Calculated properties

Crystal; Symmetry; Functional; Calculated E_g^dir [eV]
lacunar spinel AlV₄S₈; No. 216; r2SCANh; 1.16
tetragonal CuFeSe₂; No. 111; B3LYP; 1.89